According to r²SCAN, static, by perturbation theory, plumboselite (Pb3O2(SeO3)) has a maximum static SHG coefficient for parallel polarizations of 9.11 pm/V and a powder-averaged static SHG coefficient of 5.54 pm/V.
According to hybrid DFT (HSE06), monoclinic Hg2Ge2O5 [C2] has a net magnetic moment μ of 0.00 μ_B/atom.